Crystal; Symmetry; Case; Theory; Result; experimental value
GaAlAsSb; P3m1; +2% biaxial strain in the (0001) plane; PET-OMAD-S (machine-learned potential); "energy relative to the unstrained cell 7.655 meV/atom; mean in-plane stress, positive in tension 2.346 GPa"; -
spinel Lu2MgSe4; -; -; AM05; formation energy -1.65 eV/atom; -
In2GaAlO6; R3; -; PBEsol; volume 10.9 Å³/atom; -
TiTaN2; P3m1; +1.6% biaxial strain in the (0001) plane; r2SCAN; "density of states within about 0.2 eV of the Fermi level 0.645 states/eV per atom; mean Fermi velocity 2.966 10⁵ m/s; energy relative to the unstrained cell 5.269 meV/atom; mean in-plane stress, positive in tension 4.367 GPa"; -
Al2ScN3; P6_3mc; -; PBEsol; volume 11.6 Å³/atom; -
TiO2 (titanium(IV) oxide); P3_221; ε_biax = +1.6% in the (0001) plane, all other strains zero; Buckingham (force field); "energy relative to the unstrained cell 5.150 meV/atom; mean in-plane stress, positive in tension 2.343 GPa"; -
InAlN2; R-3m; -; TPSS; volume 10.6 Å³/atom; -
NiS (nickel sulphide); P6_3/mmc; at the lattice parameters of NiSe; PBEsol; "density of states within about 0.2 eV of the Fermi level 0.835 states/eV per atom; mean Fermi velocity 3.492 10⁵ m/s; largest spin moment on one atom 0.000 μB"; unstrained NiS (B8, P63/mmc): ordered moment 1.5 μB (for Ni, 0 K)